{"formula": "Cd(NO3)Br", "sg": "P1", "xc": "DD-r2SCANH with spin-orbit coupling", "DD-r²SCANH direct–fundamental gap difference Eg,dir − Eg [eV]": 0.00}
{"formula": "PtO2", "sg": "C2/m", "xc": "r²SCAN", "density [g cm⁻³]": 10.75, "energy above the convex hull of competing phases [meV/atom]": 38, "cohesive energy (E_coh) [eV atom⁻¹]": 4.37, "lab value": "PtO2 (P-3m1): density = 10.2 g/cm³"}
{"formula": "γ-TeO2", "sg": "P212121", "xc": "r2SCAN, of the electrons alone, at long wavelengths", "refraction index": 2.140, "birefringence magnitude": 0.113, "lab value": "TeO2 (phase not stated): refractive index = 2.35 (visible); TeO2 (tellurite, Pbca): size of the birefringence = 0.35 (single crystal, at 671 nm)"}
{"formula": "NiCo3Zr5", "sg": "I4mm, tetragonal", "xc": "r²SCAN", "cell volume per atom [A^3/atom]": 17.2}
{"formula": "Ag3TeBr", "sg": "Cc, monoclinic", "xc": "PBE", "E_f [eV atom⁻¹]": -0.15}
{"formula": "full-Heusler SnPd2Lu", "xc": "r²SCAN", "phonon-limited resistivity at room temperature along the most conductive direction (r2SCAN) [uOhm cm]": 41.84, "resistivity ratio of the least conductive to the most conductive direction at the r2SCAN level": 1, "phonon-limited resistivity at 77 K from the Ziman formula (r2SCAN) [uOhm cm]": 9.68, "r2SCAN phonon-limited TCR at room temperature [% per K]": 0.339, "Drude relaxation time at room temperature (r2SCAN) [fs]": 4.9, "r2SCAN plasma frequency [eV]": 4.90}
{"formula": "KCO5N", "sg": "P1, triclinic", "xc": "r²SCAN", "energy above the convex hull of competing phases [meV/atom]": 28}
{"formula": "RhLiRb2Br6", "sg": "P-3m1, trigonal", "xc": "r2SCAN, of the electrons alone, at long wavelengths", "birefringence magnitude": 0.046, "refraction index": 1.899}
{"formula": "Pb3Se2Br2", "sg": "R-3m, rhombohedral", "xc": "optB86b-vdW", "density [g cm⁻³]": 7.03, "energy above the convex hull of competing phases [meV/atom]": 20, "lab value": "Pb3Se2Br2 (cubic): density = 7.707 g/cm³ (X-ray density)"}
{"formula": "Sr6HgRe12O48", "sg": "P-3", "xc": "r²SCAN", "density [g cm⁻³]": 4.86, "energy above the convex hull of competing phases [meV/atom]": 23, "cohesive energy (E_coh) [eV atom⁻¹]": 5.70}
{"formula": "BeThGe", "sg": "I41md, tetragonal", "xc": "PBEsol", "net spin moment [μ_B/atom]": 0.00}
{"formula": "LaCa2P2", "sg": "P-3m1, trigonal", "xc": "r2SCAN+rVV10", "density [g cm⁻³]": 2.92, "energy above the convex hull of competing phases [meV/atom]": 90, "cohesive energy (E_coh) [eV atom⁻¹]": 4.47, "density of states at the Fermi level [per eV per atom]": 0.27}
{"formula": "Ga2TiGe", "sg": "I-4m2, tetragonal", "xc": "r²SCAN", "cell volume per atom [A^3/atom]": 15.6}
{"formula": "Rh3La4", "sg": "I-43d, cubic", "xc": "PBEsol, Reuss's bound at 300 K", "Reuss-averaged bulk modulus at room temperature (PBEsol) [GPa]": 64.4}
{"formula": "BiPdSr", "sg": "Pnma, orthorhombic", "xc": "r²SCAN", "cell volume per atom [A^3/atom]": 26.5}
{"formula": "Ni3Ta2", "sg": "P4/nmm, tetragonal", "xc": "r2SCAN+rVV10", "cell volume per atom [A^3/atom]": 13.3}
{"formula": "Ba3Sr2Ge3", "sg": "Cmcm", "xc": "r²SCAN", "degree of current spin polarization (negative when minority-spin dominated) [%]": 0.0, "minimum plasma energy ħω_p over all directions [eV]": 0.47, "maximum directional plasma frequency ωp,max [eV]": 0.94, "ρ × λ [10⁻¹⁶ Ω m²]": 225.2, "resistivity times electron mean free path along the axis where the product is smallest [10⁻¹⁶ Ω m²]": 130.4, "product of bulk resistivity and mean free path along the least favourable axis [10⁻¹⁶ Ω m²]": 422.5}
{"formula": "SnAgLiNa", "sg": "F-43m, cubic", "xc": "r²SCAN", "E_f [eV atom⁻¹]": -0.26}
{"formula": "Li3Mg2SbO6", "sg": "C2/m", "case": "temperature: 300", "xc": "Boltzmann equation in PET-MAD, on a structure that the potential relaxed and DFT didn't", "mean LTC at room temperature (phonon Boltzmann equation, machine-learned force field) [W m-1 K-1]": 4.69, "BTE-calculated κ_latt in the direction of easiest heat flow at room temperature (ML interatomic potential) [W m-1 K-1]": 5.96, "lowest principal lattice thermal conductivity (LTC) at room temperature from a phonon BTE calculation with a machine learning potential (MLP) [W m-1 K-1]": 3.00, "ratio of maximum to minimum directional lattice thermal conductivity at room temperature from the Boltzmann transport equation with a machine learning interatomic potential": 1.99, "mean lattice contribution to the thermal conductivity at room temperature with all elements monoisotopic (Boltzmann equation, machine-learnt potential) [W m-1 K-1]": 4.72, "mode-averaged relative phonon linewidth ⟨Γ/ω⟩ (MLFF + BTE, 300 K) [%]": 4.2}
{"formula": "MoTe2", "sg": "R3m, rhombohedral", "xc": "a calculation of effective masses (r2SCAN on HSE06+D3's structure, without spin-orbit coupling)", "hole effective mass in the lightest direction [mₑ]": 1.02, "hole effective mass in the heaviest direction [mₑ]": 3.30, "energy separation to the next band at the valence band maximum [eV]": 1.25, "minimum CB to CB+1 separation ΔE_min around the CBM [eV]": 0.92, "minimum splitting between the top two valence bands near the VBM [eV]": 1.17}
{"formula": "CsCl-type LiPd", "sg": "Pm-3m", "xc": "r²SCAN", "300 K resistivity of 8-nm-wide square nanowires calculated with the r²SCAN functional [uOhm cm]": 12.5}
{"formula": "KPt5(CN)11", "sg": "C2", "xc": "HSE06", "theoretical minimum direct band gap [eV]": 4.20, "bandgap calculated with spin–orbit coupling (SOC) [eV]": 3.87}
{"formula": "BeWP2", "sg": "R3m, rhombohedral", "xc": "r²SCAN", "theoretical minimum direct band gap [eV]": 1.51}
{"formula": "wurtzite InP", "sg": "P63mc, hexagonal", "xc": "r2SCAN+rVV10 with independent particles and HSE06's gap, where absorption reaches 1 per μm", "photon energy at α = 1 × 10⁴ cm⁻¹ [eV]": 1.57}